{"formula": "monolayer palladium diselenide supported on ruthenium aluminide (110)", "xc": "r2SCAN+rVV10 with HSE06 band edges", "remark": "the sheet didn't stay whole; this method failed a lab check: a barrier's change between two contacts, against spectra", "Schottky barrier to the conduction band [eV]": 0.879, "Schottky barrier to the valence band [eV]": 1.366}
{"formula": "P6/mmm YSi2(10-10) on Pnnm In4Se3(010)", "xc": "r2SCAN+rVV10 with HSE06 band edges", "remark": "this method failed a lab check: a barrier's change between two metals on one substrate", "Schottky barrier to the conduction band [eV]": 0.43, "Schottky barrier to the valence band [eV]": 0.20}